Relaxed structures from a DFT study of these cases:
- a Ga vacancy with added H near the interface of amorphous SiO2 on β-Ga2O3(-201)
- a Ga vacancy near the interface of amorphous SiO2 on β-Ga2O3(-201)

They can include metastable forms and reference structures, such as a clean host or a free molecule. Learned potentials proposed many of the starting structures, and made any amorphous part.

A periodic cell (Ga59HO156Si33, charge -1, net moment 1 μB), relaxed in r2SCAN:
249
Lattice="10.5862 0 0 0.3246 10.5813 0 0 0 27.0751" pbc="T T T"
Ga 4.112 6.848 0.31
Ga 8.005 0.592 0.384
Ga 10.277 2.887 0.655
Ga 1.775 4.762 0.691
O 9.799 1.101 0.828
O 3.531 5.164 0.816
O 5.841 7.178 0.897
O 8.058 9.39 0.889
O 8.979 6.538 1.049
O 1.448 3.02 1.097
O 2.082 0.323 1.216
Ga 6.387 8.841 1.349
O 10.775 8.884 1.257
O 6.947 1.644 1.406
O 6.308 4.471 1.448
O 3.042 8.005 1.376
O 4.13 2.373 1.467
O 5.141 10.112 1.517
O 9.076 3.866 1.561
O 0.842 5.986 1.667
Ga 4.573 4.084 2.21
Ga 0.17 0.069 2.281
Ga 5.326 1.208 2.35
Ga 7.453 3.237 2.313
Ga 6.599 6.099 2.323
Ga 9.05 8.451 2.267
Ga 2.49 2.09 2.402
Ga 1.493 7.541 2.44
Ga 3.543 9.602 2.433
Ga 9.704 5.461 2.544
O 7.223 7.986 2.973
O 9.537 10.048 3.247
O 0.802 1.526 3.293
O 1.724 9.311 3.323
O 2.993 3.68 3.376
O 7.963 5.298 3.444
O 5.091 5.671 3.372
O 10.062 7.28 3.406
O 3.502 0.739 3.457
O 5.791 2.866 3.453
O 6.387 0.074 3.618
O 8.553 2.262 3.63
O 0.16 4.365 3.702
O 4.571 8.518 3.662
O 2.353 6.517 3.768
Ga 8.048 0.595 4.169
Ga 10.242 2.677 4.199
Ga 1.865 4.808 4.239
Ga 4.072 6.858 4.28
Ga 6.222 9.025 4.278
Ga 1.55 9.423 5.231
Ga 3.416 0.927 5.311
Ga 5.591 3.076 5.268
Ga 7.772 5.225 5.3
Ga 9.942 7.323 5.287
O 7.287 3.542 5.84
O 1.048 7.758 5.817
O 3.234 9.821 5.834
O 5.107 1.391 5.855
O 9.474 5.641 5.854
O 0.045 0.054 5.958
O 7.888 0.712 6.032
O 2.25 2.151 6.032
O 6.574 6.419 6.004
O 8.71 8.508 5.956
O 10.089 2.82 6.054
O 4.436 4.261 6.061
O 1.692 4.915 6.086
O 3.863 7.022 6.111
O 6.015 9.152 6.087
Ga 9.384 10.044 7.015
Ga 6.102 0.346 7.12
Ga 0.691 1.571 7.057
Ga 8.296 2.471 7.075
Ga 2.887 3.671 7.106
Ga 10.492 4.552 7.109
Ga 5.059 5.785 7.124
Ga 2.087 6.659 7.082
Ga 7.204 7.907 7.12
Ga 4.247 8.782 7.138
O 9.498 1.223 8.053
O 6.776 1.866 8.149
O 1.102 3.311 8.122
O 8.934 3.966 8.146
O 3.286 5.412 8.124
O 0.533 6.087 8.083
O 5.467 7.536 8.117
O 2.682 8.194 8.091
O 7.62 9.663 8.06
O 4.859 10.349 8.105
O 10.428 8.947 8.162
O 1.707 0.485 8.256
O 3.919 2.593 8.317
O 6.103 4.704 8.31
O 8.254 6.792 8.289
Ga 9.942 7.288 8.818
Ga 1.51 9.396 8.813
Ga 3.369 0.94 8.937
Ga 5.589 3.045 8.94
Ga 7.77 5.15 8.986
Ga 9.334 1.325 9.905
Ga 7.426 9.759 9.948
Ga 0.944 3.429 10.008
Ga 3.147 5.531 9.991
Ga 5.379 7.662 10.021
O 9.169 10.215 10.33
O 0.41 1.764 10.535
O 4.853 5.964 10.506
O 7.044 8.087 10.529
O 2.635 3.858 10.561
O 10.024 7.425 10.606
O 1.382 9.481 10.639
O 3.146 1.116 10.745
O 4.193 8.871 10.685
O 5.989 0.319 10.842
O 5.475 3.115 10.793
O 10.323 4.581 10.825
O 7.517 4.921 10.789
O 2.05 6.724 10.823
O 8.294 2.209 11.245
Ga 10.27 9.133 11.49
Ga 5.813 4.811 11.682
Ga 0.372 6.194 11.69
H 8.157 8.1 11.735
Ga 2.675 8.345 11.722
Ga 1.474 0.671 11.861
Ga 3.565 2.737 11.92
Ga 8.784 4.148 11.943
Ga 4.645 10.41 11.916
Ga 6.409 1.797 12
O 8.677 8.648 12.394
O 10.369 0.119 12.592
O 2.925 9.985 12.67
O 4.735 1.524 12.787
O 4.193 4.368 12.762
O 0.709 7.89 12.81
Ga 9.103 1.355 12.865
O 1.93 2.286 12.872
O 9.105 5.822 12.884
O 1.366 5.128 12.976
O 6.942 3.54 13.141
O 5.986 6.056 13.106
O 3.562 7.29 13.065
O 5.623 9.326 13.199
O 9.679 3.042 13.293
O 7.477 0.666 13.362
Ga 3.062 5.616 13.442
Ga 7.408 9.449 13.421
Ga 0.823 3.498 13.691
Ga 5.248 7.634 13.816
Si 8.441 6.478 14.232
O 7.287 7.671 14.264
Si 0.514 7.912 14.429
Si 6.965 3.837 14.772
O 9.664 7.331 14.933
O 0.872 9.396 14.945
O 7.84 5.189 15.068
O 1.55 6.858 15.074
O 0.728 4.141 15.418
O 7.63 2.541 15.518
O 5.488 3.979 15.482
O 4.749 7.283 15.512
O 9.257 0.394 15.637
O 3.111 5.158 15.58
Si 1.47 5.469 15.901
Si 0.49 10.452 16.091
O 1.154 1.152 16.311
Si 8.099 1.278 16.384
O 3.226 2.82 16.448
Si 4.16 4.136 16.36
Si 4.81 8.105 16.838
O 6.846 0.388 16.92
O 3.881 9.457 16.89
O 6.356 8.536 17.167
Si 2.1 2.043 17.306
O 0.932 5.87 17.361
O 0.514 9.569 17.439
O 8.899 1.742 17.709
O 4.455 4.658 17.88
Si 6.735 9.843 18.027
O 4.224 7.242 18.1
O 8.058 4.159 18.18
O 2.994 1.125 18.277
O 1.25 2.982 18.329
Si 3.792 10.184 18.345
Si 10.757 6.271 18.728
O 9.133 6.441 18.687
Si 4.853 5.945 18.807
O 6.457 6.162 18.796
Si 8.421 2.743 18.857
Si 0.997 9.217 18.935
O 5.354 10.192 18.867
O 7.979 9.552 19.038
Si 7.881 5.491 19.084
O 2.573 9.488 19.185
O 0.765 7.659 19.258
O 7.056 2.2 19.562
Si 0.586 3.473 19.73
O 0.512 5.085 19.761
O 10.552 10.096 19.844
O 9.676 2.862 19.867
O 4.308 5.863 20.331
Si 9.004 9.809 20.272
O 7.869 5.011 20.634
O 8.129 0.475 21.12
Si 6.958 1.568 21.061
O 1.372 3.075 21.065
O 5.518 0.882 21.321
O 9.094 8.564 21.31
O 3.335 10.29 21.722
Si 4.392 5.585 21.939
Si 7.302 4.372 22.014
O 3.542 2.316 22.122
O 7.348 2.754 22.08
Si 4.141 0.837 22.167
O 5.733 4.717 22.19
Si 2.331 3.346 22.33
O 3.024 4.805 22.35
O 0.891 8.798 22.523
Si 9.829 8.67 22.759
Si 2.171 9.787 22.805
O 4.521 6.883 22.905
O 8.28 4.941 23.157
O 1.191 0.597 23.27
O 9.292 10.024 23.489
O 9.33 7.362 23.577
O 4.511 0.566 23.717
O 1.489 3.095 23.719
O 3.063 9.199 24.012
Si 8.28 6.234 24.13
O 6.741 6.654 24.246
Si 0.946 1.716 24.389
Si 5.232 7.203 24.363
O 5.547 8.792 24.578
Si 4.404 9.902 24.637
O 9.956 1.6 24.753
Si 9.014 0.247 24.894
O 8.727 5.8 25.601
O 4.295 6.724 25.573
O 7.695 0.731 25.658
O 1.717 1.404 25.791
O 9.932 9.684 25.895
O 4.1 10.429 26.135
O 0.242 7.22 26.293
O 1.808 9.365 26.315
Si 2.276 0.147 26.669
O 10.722 4.625 26.7
Si 0.379 8.769 26.687
Si 9.801 6.031 26.767

A periodic cell (Ga59HO156Si33, charge -2), relaxed in r2SCAN:
249
Lattice="10.5862 0 0 0.3246 10.5813 0 0 0 27.0751" pbc="T T T"
Ga 4.124 6.861 0.326
Ga 8.018 0.599 0.401
Ga 10.293 2.891 0.673
Ga 1.789 4.772 0.703
O 9.815 1.104 0.83
O 3.547 5.172 0.816
O 5.856 7.187 0.904
O 8.07 9.396 0.899
O 1.471 3.023 1.086
O 8.986 6.535 1.054
O 2.095 0.327 1.214
O 10.782 8.889 1.263
O 6.961 1.654 1.416
O 3.055 8.016 1.387
Ga 6.401 8.848 1.373
O 4.15 2.379 1.472
O 6.325 4.477 1.455
O 5.154 10.121 1.522
O 9.091 3.873 1.57
O 0.857 6.002 1.669
Ga 4.591 4.09 2.222
Ga 0.189 0.072 2.292
Ga 7.47 3.246 2.333
Ga 6.618 6.104 2.332
Ga 9.065 8.462 2.284
Ga 5.342 1.215 2.367
Ga 2.509 2.097 2.404
Ga 1.511 7.545 2.464
Ga 3.561 9.607 2.45
Ga 9.722 5.469 2.559
O 7.242 7.989 2.983
O 0.821 1.538 3.285
O 1.743 9.319 3.332
O 9.554 10.058 3.253
O 3.008 3.688 3.371
O 5.109 5.68 3.377
O 10.082 7.289 3.414
O 3.521 0.746 3.462
O 5.807 2.874 3.464
O 7.979 5.302 3.452
O 6.413 0.07 3.618
O 8.58 2.263 3.63
O 0.192 4.366 3.695
O 4.6 8.515 3.663
O 2.386 6.514 3.77
Ga 8.068 0.603 4.187
Ga 10.266 2.683 4.212
Ga 1.892 4.81 4.261
Ga 4.098 6.862 4.307
Ga 6.245 9.029 4.3
Ga 3.438 0.934 5.326
Ga 5.608 3.092 5.287
Ga 7.789 5.239 5.319
Ga 9.964 7.338 5.306
Ga 1.571 9.432 5.256
O 5.135 1.395 5.845
O 7.313 3.547 5.831
O 9.501 5.646 5.839
O 1.08 7.757 5.808
O 3.265 9.821 5.827
O 0.064 0.072 5.95
O 7.908 0.727 6.042
O 2.277 2.161 6.035
O 6.585 6.433 6.01
O 8.726 8.527 5.953
O 10.121 2.829 6.056
O 4.446 4.278 6.06
O 1.724 4.922 6.099
O 3.889 7.034 6.133
O 6.033 9.158 6.101
Ga 9.41 10.063 7.031
Ga 6.114 0.374 7.139
Ga 0.721 1.578 7.076
Ga 8.313 2.485 7.093
Ga 2.918 3.676 7.14
Ga 10.522 4.558 7.113
Ga 2.112 6.669 7.114
Ga 7.221 7.922 7.135
Ga 5.073 5.79 7.154
Ga 4.262 8.797 7.169
O 9.526 1.239 8.056
O 1.141 3.315 8.123
O 8.958 3.985 8.12
O 0.548 6.099 8.065
O 2.691 8.215 8.098
O 10.462 8.95 8.139
O 7.636 9.686 8.064
O 4.876 10.366 8.105
O 6.79 1.891 8.16
O 3.318 5.426 8.158
O 5.494 7.555 8.154
O 1.74 0.477 8.254
O 3.963 2.589 8.326
O 6.122 4.699 8.297
O 8.277 6.797 8.27
Ga 9.965 7.299 8.819
Ga 1.52 9.405 8.871
Ga 3.393 0.946 8.974
Ga 5.613 3.064 9.021
Ga 7.788 5.154 8.977
Ga 9.386 1.345 9.924
Ga 7.461 9.882 9.941
Ga 1.011 3.43 10.02
Ga 3.202 5.54 10.055
Ga 5.357 7.666 10.059
O 9.211 10.228 10.297
O 7.097 8.128 10.438
O 0.468 1.763 10.517
O 2.698 3.853 10.562
O 4.92 5.967 10.557
O 10.041 7.421 10.589
O 7.538 4.87 10.746
O 4.189 8.894 10.668
O 1.36 9.481 10.679
O 5.984 0.385 10.803
O 3.164 1.111 10.769
O 10.381 4.579 10.782
O 2.072 6.725 10.84
O 5.486 3.157 10.854
O 8.329 2.225 11.231
H 7.647 8.075 11.325
Ga 10.187 9.101 11.557
Ga 0.34 6.196 11.726
Ga 2.679 8.336 11.769
Ga 1.481 0.659 11.875
Ga 8.841 4.154 11.885
Ga 5.9 4.897 11.857
Ga 6.404 1.831 12.039
Ga 3.603 2.778 11.969
Ga 4.649 10.418 11.956
O 8.581 8.631 12.362
O 10.364 0.138 12.593
O 2.93 9.979 12.697
O 4.732 1.523 12.818
O 4.236 4.397 12.811
O 9.147 5.792 12.797
O 0.733 7.888 12.792
Ga 9.106 1.376 12.873
O 1.942 2.294 12.87
O 1.409 5.134 12.981
O 6.542 6.292 12.966
O 3.713 7.267 13.019
O 5.684 9.321 13.097
O 6.895 3.539 13.158
O 9.693 3.058 13.279
O 7.468 0.735 13.365
Ga 3.097 5.653 13.464
Ga 7.473 9.484 13.484
Ga 0.834 3.511 13.683
Ga 5.442 7.603 13.786
Si 8.169 6.542 13.984
Si 0.4 7.861 14.398
O 7.288 7.922 14.534
Si 6.941 3.868 14.784
O 9.569 7.234 14.757
O 0.762 9.352 14.934
O 7.769 5.239 15.002
O 1.494 6.864 15.071
O 0.727 4.114 15.424
O 7.603 2.572 15.549
O 5.454 3.98 15.502
O 4.757 7.257 15.459
O 9.195 0.394 15.635
O 3.079 5.178 15.621
Si 1.425 5.472 15.887
Si 0.427 10.43 16.061
O 1.096 1.136 16.267
Si 8.047 1.281 16.381
O 3.184 2.808 16.428
Si 4.117 4.127 16.365
Si 4.79 8.065 16.793
O 6.793 0.388 16.92
O 3.853 9.418 16.864
O 6.31 8.51 17.21
Si 2.043 2.026 17.26
O 0.873 5.863 17.349
O 0.475 9.578 17.433
O 8.849 1.717 17.721
O 4.414 4.61 17.906
Si 6.685 9.839 18.023
O 4.18 7.196 18.052
O 2.922 1.09 18.229
O 8.035 4.152 18.182
O 1.206 2.962 18.308
Si 3.75 10.159 18.306
Si 10.711 6.266 18.712
O 9.088 6.446 18.699
Si 4.808 5.923 18.793
O 6.413 6.138 18.808
Si 8.389 2.734 18.856
Si 0.963 9.208 18.918
O 5.301 10.205 18.857
Si 7.844 5.484 19.08
O 7.929 9.568 19.05
O 2.542 9.461 19.17
O 0.721 7.652 19.25
O 7.023 2.21 19.577
Si 0.553 3.465 19.706
O 0.472 5.077 19.745
O 10.524 10.084 19.842
O 9.646 2.85 19.866
O 4.268 5.872 20.328
Si 8.974 9.812 20.265
O 7.848 5.005 20.635
O 1.344 3.079 21.047
O 8.122 0.483 21.125
Si 6.941 1.565 21.068
O 5.509 0.861 21.334
O 9.058 8.571 21.314
O 3.317 10.273 21.714
Si 4.369 5.583 21.928
Si 7.279 4.369 22.011
O 3.519 2.307 22.078
O 7.32 2.751 22.096
Si 4.117 0.828 22.152
O 5.71 4.716 22.182
Si 2.31 3.338 22.305
O 3.006 4.796 22.347
O 0.868 8.789 22.52
Si 9.804 8.671 22.756
Si 2.15 9.777 22.795
O 4.502 6.872 22.909
O 8.253 4.939 23.161
O 1.171 0.588 23.257
O 9.276 10.022 23.499
O 9.309 7.361 23.575
O 4.461 0.582 23.714
O 1.485 3.08 23.704
O 3.04 9.193 24.009
Si 8.266 6.23 24.135
O 6.728 6.651 24.263
Si 0.944 1.706 24.382
Si 5.22 7.208 24.358
O 5.536 8.802 24.53
Si 4.384 9.901 24.623
O 9.955 1.597 24.754
Si 9.012 0.246 24.902
O 8.729 5.795 25.602
O 4.291 6.755 25.584
O 7.699 0.732 25.673
O 1.725 1.389 25.777
O 9.939 9.686 25.899
O 4.103 10.41 26.131
O 0.236 7.224 26.293
O 1.811 9.358 26.323
Si 2.282 0.139 26.671
O 0.145 4.631 26.707
Si 0.38 8.769 26.696
Si 9.803 6.029 26.772

A periodic cell (Ga59HO156Si33, charge -2), relaxed in r2SCAN:
249
Lattice="10.5862 0 0 0.3246 10.5813 0 0 0 27.0751" pbc="T T T"
Ga 4.123 6.868 0.328
Ga 8.02 0.604 0.408
Ga 10.298 2.893 0.675
Ga 1.791 4.777 0.704
O 9.819 1.106 0.835
O 3.549 5.179 0.819
O 5.858 7.195 0.902
O 8.073 9.402 0.907
O 1.475 3.028 1.092
O 8.985 6.533 1.052
O 2.097 0.332 1.217
O 10.783 8.889 1.268
O 6.965 1.661 1.422
O 3.057 8.024 1.39
Ga 6.402 8.856 1.376
O 4.154 2.387 1.48
O 6.328 4.481 1.455
O 5.157 10.132 1.525
O 9.096 3.874 1.573
O 0.858 6.006 1.671
Ga 4.595 4.098 2.227
Ga 0.195 0.078 2.297
Ga 7.474 3.253 2.338
Ga 6.622 6.111 2.325
Ga 9.066 8.471 2.294
Ga 5.346 1.223 2.374
Ga 2.513 2.105 2.413
Ga 1.509 7.554 2.462
Ga 3.564 9.617 2.453
Ga 9.726 5.474 2.556
O 7.244 7.994 2.986
O 0.826 1.544 3.292
O 1.745 9.327 3.337
O 9.561 10.065 3.259
O 3.011 3.699 3.377
O 7.982 5.305 3.446
O 5.111 5.69 3.373
O 10.081 7.293 3.417
O 3.528 0.755 3.47
O 5.814 2.883 3.472
O 6.42 0.077 3.622
O 8.584 2.268 3.638
O 0.192 4.371 3.701
O 4.606 8.525 3.662
O 2.382 6.525 3.77
Ga 8.075 0.607 4.197
Ga 10.271 2.687 4.218
Ga 1.891 4.822 4.261
Ga 4.096 6.872 4.297
Ga 6.25 9.037 4.304
Ga 3.454 0.938 5.338
Ga 5.624 3.093 5.298
Ga 7.796 5.248 5.307
Ga 9.962 7.346 5.312
Ga 1.578 9.439 5.263
O 7.328 3.559 5.839
O 9.508 5.649 5.842
O 1.077 7.767 5.819
O 3.274 9.825 5.828
O 5.15 1.399 5.859
O 0.075 0.075 5.973
O 6.602 6.442 6.012
O 8.736 8.548 5.952
O 7.924 0.737 6.051
O 2.292 2.165 6.052
O 10.132 2.828 6.067
O 4.461 4.281 6.069
O 1.725 4.929 6.101
O 3.883 7.037 6.12
O 6.041 9.173 6.104
Ga 0.734 1.579 7.093
Ga 8.332 2.474 7.086
Ga 2.932 3.682 7.144
Ga 10.543 4.567 7.11
Ga 5.073 5.814 7.144
Ga 2.113 6.677 7.116
Ga 7.22 7.955 7.139
Ga 9.414 10.066 7.054
Ga 6.13 0.38 7.171
Ga 4.27 8.801 7.173
O 9.531 1.234 8.082
O 1.152 3.327 8.129
O 8.976 3.981 8.124
O 3.321 5.425 8.149
O 0.547 6.113 8.079
O 5.487 7.545 8.132
O 2.695 8.22 8.09
O 7.657 9.695 8.085
O 4.88 10.373 8.104
O 6.803 1.914 8.152
O 8.314 6.84 8.238
O 10.468 8.977 8.191
O 1.762 0.484 8.264
O 3.979 2.603 8.348
O 6.133 4.714 8.297
Ga 7.806 5.194 8.842
Ga 9.987 7.324 8.862
Ga 1.548 9.414 8.883
Ga 3.412 0.952 8.987
Ga 5.631 3.074 9.017
Ga 9.384 1.331 9.952
Ga 1.018 3.427 10.029
Ga 3.207 5.538 10.043
Ga 7.441 9.76 10.012
Ga 5.397 7.676 10.076
O 9.165 10.244 10.43
O 0.481 1.758 10.503
O 7.079 8.081 10.52
O 2.712 3.847 10.575
O 4.915 5.955 10.551
O 9.995 7.422 10.644
O 7.671 5.188 10.718
O 4.179 8.896 10.651
O 1.377 9.478 10.69
O 5.983 0.408 10.76
O 3.17 1.133 10.777
O 5.639 3.249 10.848
O 10.39 4.57 10.819
O 2.066 6.731 10.787
H 7.846 6.11 11.024
O 8.357 2.325 11.215
Ga 10.252 9.126 11.587
Ga 0.4 6.198 11.708
Ga 2.704 8.33 11.781
Ga 1.531 0.668 11.881
Ga 5.746 4.887 11.94
Ga 4.698 10.406 11.933
Ga 6.427 1.832 12.012
Ga 3.552 2.775 12.029
Ga 8.877 4.115 11.954
O 10.458 0.208 12.606
O 2.986 9.983 12.697
O 4.75 1.545 12.786
O 9.111 5.78 12.816
O 0.853 7.826 12.791
Ga 9.132 1.347 12.908
O 1.94 2.29 12.915
O 4.155 4.382 12.873
O 9.084 8.733 12.904
O 1.407 5.117 12.982
O 6.485 6.208 12.977
O 3.746 7.244 12.983
O 5.758 9.306 13.079
O 6.906 3.543 13.156
O 7.471 0.722 13.273
O 9.695 3.037 13.343
Ga 7.551 9.418 13.425
Ga 3.054 5.7 13.558
Ga 0.838 3.511 13.723
Ga 5.477 7.579 13.757
Si 8.24 6.484 14.091
Si 0.369 7.843 14.365
O 7.321 7.838 14.513
Si 6.924 3.835 14.79
O 9.65 7.052 14.882
O 0.732 9.323 14.931
O 1.539 6.87 15.038
O 7.774 5.181 15.053
O 4.751 7.267 15.425
O 7.562 2.521 15.537
O 5.434 3.959 15.499
O 0.722 4.135 15.451
O 9.171 0.375 15.63
O 3.073 5.179 15.645
Si 1.411 5.505 15.896
Si 0.403 10.405 16.052
O 1.07 1.118 16.259
Si 8.024 1.251 16.387
O 3.16 2.791 16.415
Si 4.101 4.105 16.37
Si 4.772 8.049 16.775
O 6.772 0.363 16.934
O 3.833 9.4 16.86
O 6.292 8.488 17.208
Si 2.02 2.008 17.251
O 0.869 5.913 17.352
O 0.451 9.565 17.433
O 8.83 1.704 17.717
O 4.402 4.577 17.913
O 4.159 7.163 18.021
Si 6.661 9.812 18.031
O 2.904 1.073 18.217
O 8.023 4.142 18.176
O 1.191 2.948 18.301
Si 3.727 10.14 18.301
Si 10.688 6.274 18.715
O 9.064 6.443 18.691
Si 4.789 5.904 18.784
O 6.393 6.122 18.802
Si 8.374 2.724 18.852
Si 0.936 9.204 18.92
O 5.275 10.178 18.86
Si 7.827 5.474 19.073
O 7.903 9.546 19.062
O 2.518 9.448 19.167
O 0.684 7.655 19.279
O 7.007 2.204 19.575
Si 0.536 3.457 19.697
O 0.45 5.069 19.728
O 10.5 10.09 19.84
O 9.632 2.839 19.861
O 4.25 5.872 20.322
Si 8.954 9.806 20.269
O 7.837 4.997 20.629
O 1.328 3.082 21.041
O 8.099 0.476 21.128
Si 6.923 1.562 21.066
O 5.489 0.86 21.327
O 9.045 8.568 21.321
O 3.3 10.27 21.712
Si 4.354 5.582 21.922
Si 7.266 4.366 22.006
Si 4.099 0.827 22.148
O 3.501 2.305 22.074
O 7.303 2.748 22.094
O 5.696 4.715 22.173
Si 2.295 3.338 22.3
O 2.992 4.795 22.342
O 0.855 8.787 22.524
Si 9.792 8.669 22.761
Si 2.137 9.774 22.797
O 4.492 6.868 22.907
O 8.239 4.938 23.156
O 1.162 0.586 23.261
O 9.266 10.021 23.505
O 9.298 7.359 23.58
O 4.446 0.582 23.71
O 1.472 3.08 23.701
O 3.03 9.19 24.009
Si 8.256 6.225 24.135
O 6.718 6.646 24.269
Si 0.936 1.706 24.384
Si 5.21 7.207 24.356
O 5.528 8.802 24.521
Si 4.375 9.899 24.62
O 9.948 1.597 24.758
Si 9.005 0.246 24.907
O 8.726 5.786 25.599
O 4.282 6.761 25.584
O 7.694 0.734 25.681
O 1.72 1.391 25.778
O 9.934 9.687 25.904
O 4.098 10.409 26.129
O 0.23 7.225 26.292
O 1.806 9.36 26.327
Si 2.279 0.141 26.673
O 0.148 4.633 26.708
Si 0.376 8.769 26.699
Si 9.799 6.028 26.769
